Computed values

Within r²SCAN, Ba2GaNpO6 in Fm-3m, no. 225 is found to have an energy of formation of -3.0 eV per atom.
Within r²SCAN, Ho2OsGe2 in C2/m, no. 12 is found to have an energy of formation of -0.8 eV per atom.
Ba6Ge2Bi in Immm, no. 71 was studied in r²SCAN, where its energy of formation equals -0.7 eV per atom.
K2EuBr4 in Pbam, no. 55 was studied in r2SCAN+rVV10, where its energy of formation equals -2.1 eV per atom.
Within r²SCAN, Mg3Cu8Ge in R3m is found to have an energy of formation of -0.1 eV per atom.
Within r2SCAN+U, KFePdO4 in P2/m is found to have an energy of formation of -1.3 eV per atom.
Fe4Rh5 in I4/mmm, no. 139 was studied in r²SCAN, where its energy of formation equals -0.1 eV per atom.
Rb2In7Bi in P-4m2, no. 115 was studied in r²SCAN, where its energy of formation equals -0.2 eV per atom.
ReI3 in P21/m, no. 11 was studied in r2SCAN+rVV10, where its energy of formation equals -0.1 eV per atom. In the lab, ReI3 (phase not stated) shows a formation enthalpy of -0.0259 eV/atom (single crystal, 298 K).
Within r²SCAN, MnFeP2 in Pmn21 is found to have an energy of formation of -0.5 eV per atom.
Ti3NbZn4 in Pmmm was studied in r²SCAN, where its energy of formation equals -0.2 eV per atom.
Cs3Eu(AsO4)2 in P21/m, no. 11 was studied in r²SCAN, where its energy of formation equals -2.1 eV per atom.
Within r²SCAN, NiAu2Sn4 in C2/m, no. 12 is found to have an energy of formation of -0.1 eV per atom.
Within r²SCAN, Sc6Ga2N in Fm-3m, no. 225 is found to have an energy of formation of -0.8 eV per atom.
Ir2PtZn6 in P6/mmm, no. 191 was studied in r²SCAN, where its energy of formation equals -0.3 eV per atom.
MgZr(BO3)2 in R-3, no. 148 was studied in r²SCAN, where its energy of formation equals -3.0 eV per atom.
Within r²SCAN, TiV2Se4 in C2/m, no. 12 is found to have an energy of formation of -1.1 eV per atom.
LiBaAgAs2 in I-4m2, no. 119 was studied in r²SCAN, where its energy of formation equals -0.8 eV per atom.
K2PbTh2Te6 in C2/m, no. 12 was studied in r2SCAN+rVV10, where its energy of formation equals -1.3 eV per atom.
Within r²SCAN, La2IrPd3Sn4 in P-4m2 is found to have an energy of formation of -0.8 eV per atom.
Within r2SCAN+rVV10, Cs3TaCl7 in P4/mbm, no. 127 is found to have an energy of formation of -2.1 eV per atom.
Mn2Rh3Pt4 in C2/m, no. 12 was studied in r²SCAN, where its energy of formation equals -0.3 eV per atom.
Within r²SCAN, Ca2HfSnO6 in P21/c, no. 14 is found to have an energy of formation of -3.1 eV per atom.
Within r²SCAN, HfCoBN in P4/nmm is found to have an energy of formation of -1.0 eV per atom.